Calculated properties

Within r²SCAN, NaLiZrWN₄ (#7) is found to have a shear modulus of 33.5 GPa and a Young's modulus of 85.8 GPa.

ordered Zr₀.₅Ti₀.₅NbO₃N (#2) was studied in r²SCAN, where its shear modulus equals 90 GPa and its Young's modulus equals 235 GPa.

Within r²SCAN, CuBe₂GaSe₄ (#121) is found to have a shear modulus of 42 GPa and a Young's modulus of 107 GPa.

In3GeTe4 (R-3m) was studied in r²SCAN+rVV10, where its shear modulus equals 17 GPa and its Young's modulus equals 47 GPa.

Within r²SCAN, GeAsTe (Pnna) is found to have a shear modulus of 9 GPa and a Young's modulus of 22 GPa.

Within r²SCAN, ordered K₀.₂₅Na₀.₇₅TaSi₂O₇ (#1) is found to have a shear modulus of 39 GPa and a Young's modulus of 89 GPa.

Sc₂RuAl (#225) was studied in r²SCAN, where its shear modulus equals 46 GPa and its Young's modulus equals 122 GPa.

Within r²SCAN, Ba₂BeTe₃ (#62) is found to have a shear modulus of 17 GPa and a Young's modulus of 43 GPa.

Within r²SCAN, CdZn₂TeIBr₃ (#156) is found to have a shear modulus of 7 GPa and a Young's modulus of 19 GPa.

Within r²SCAN, MgHf₂CoNi₂Sb₃ (#156) is found to have a shear modulus of 77 GPa and a Young's modulus of 192 GPa.

Within r²SCAN, Ti₃BN (#63) is found to have a shear modulus of 128 GPa and a Young's modulus of 319 GPa.

Within r²SCAN+rVV10, K₂MgAu₂ (#71) is found to have a shear modulus of 15 GPa and a Young's modulus of 38 GPa.

Ca2YN2 (R-3m) was studied in r²SCAN+rVV10, where its shear modulus equals 21 GPa and its Young's modulus equals 57 GPa.

Within r²SCAN, ScZr₄Os₅ (#166) is found to have a shear modulus of 108 GPa and a Young's modulus of 277 GPa.

Within r²SCAN+rVV10, CdZn₂As₂ (#142) is found to have a shear modulus of 25 GPa and a Young's modulus of 66 GPa.

Mg₆B₁₁N₂ (#166) was studied in r²SCAN, where its shear modulus equals 71 GPa and its Young's modulus equals 180 GPa.

CuAu-ordered GaAs₀.₅P₀.₅ was studied in r²SCAN+rVV10, where its shear modulus equals 53 GPa and its Young's modulus equals 130 GPa.

NaAgI₂ (#123) was studied in r²SCAN+rVV10, where its shear modulus equals 12.3 GPa and its Young's modulus equals 32.5 GPa.

Within r²SCAN, KIrAs (#129) is found to have a shear modulus of 15 GPa and a Young's modulus of 38 GPa.

Ga2Te5 (P4/mcc) was studied in r²SCAN+rVV10, where its shear modulus equals 12 GPa and its Young's modulus equals 31 GPa.

MgMn₄S₅ (#139) was studied in r²SCAN, where its shear modulus equals 49 GPa and its Young's modulus equals 124 GPa.

Zn2Ge5N8 (Cmc21) was studied in r²SCAN, where its shear modulus equals 94 GPa and its Young's modulus equals 237 GPa.

Within r²SCAN+U, NaMnF3 (Pnma) is found to have a shear modulus of 29 GPa and a Young's modulus of 75 GPa.

Within r²SCAN+rVV10, TlLaSe₂ (#166) is found to have a shear modulus of 21 GPa and a Young's modulus of 55 GPa.

ordered Zn₆Ga₀.₅Al₁.₅Sb₄Te₅ (#18) was studied in r²SCAN+rVV10, where its shear modulus equals 25 GPa and its Young's modulus equals 65 GPa.

Within r²SCAN, ThRu3B (Pm-3m) is found to have a shear modulus of 113 GPa and a Young's modulus of 289 GPa.

Within GGA-PBEsol, Tb₅YN₄ (#164) is found to have a shear modulus of 48 GPa and a Young's modulus of 125 GPa.

Within r²SCAN+rVV10, Y₄Sb₃Te₅ (#115) is found to have a shear modulus of 37 GPa and a Young's modulus of 94 GPa.

Within r²SCAN+rVV10, TaAs₄ (#15) is found to have a shear modulus of 44 GPa and a Young's modulus of 114 GPa.

Within r²SCAN+U, Fe₄O₃F₅ (#63) is found to have a shear modulus of 58 GPa and a Young's modulus of 155 GPa.

V₂W₂O₁₁ (#2) was studied in r²SCAN+U, where its shear modulus equals 53 GPa and its Young's modulus equals 130 GPa.

Ti₂ReB₂ (#127) was studied in r²SCAN, where its shear modulus equals 203 GPa and its Young's modulus equals 484 GPa.